Simulation summary

Compound & System & Theory & Remark & V(r = 0.05 Å) [eV] & V(r = 0.07 Å) [eV] & V(r = 0.1 Å) [eV] & V(r = 0.125 Å) [eV] & V(r = 0.15 Å) [eV] & V(r = 0.2 Å) [eV] \\
\hline
pair of neutral H and Cr atoms in vacuum & state: lowest found, energy reference: free atoms & scalar-relativistic PBE0 & not checked against measurements & 4865.1 & 3093.4 & 1840.3 & 1303.1 & 971.9 & 594.1 \\